{"formula": "K2Pb2O3", "sg": "No. 155", "xc": "DFT (r2SCAN)", "density [g/cm³]": 5.69, "energy above competing phases [meV/atom]": 37, "cohesive energy [eV/atom]": 3.65, "measured": "K2Pb2O3 (cubic, I213): density = 5.98 g/cm³"}
{"formula": "Ba2Sn3O8", "sg": "No. 12", "case": "temperature: 300", "xc": "Boltzmann equation in PET-MAD, on a structure that the potential relaxed and DFT didn't", "share of the lattice thermal conductivity that is tunnelling between modes at 300 K by the Boltzmann equation in a learned potential [%]": 4, "share of the heat-carrying phonons' scattering that is by four-phonon collisions at 300 K by the Boltzmann equation in a learned potential [%]": 3, "free path beyond which half of the heat is carried at 300 K by the Boltzmann equation in a learned potential [nm]": 54.6}
{"formula": "Li3BaZn2", "sg": "No. 164", "xc": "DFT (r2SCAN)", "magnetic moment [μB/atom]": 0.09}
{"formula": "LuCuSn", "sg": "F-43m", "xc": "DFT (PBEsol)", "phonon-limited resistivity at 300 K along the best direction [μΩ cm]": 24.67, "ratio of the highest to the lowest resistivity by direction": 1.00}